KNaSnSr (space group #216) was studied in PET-MAD-S 1.6 (machine-learned potential), where its volume equals 33.0 Å³/atom.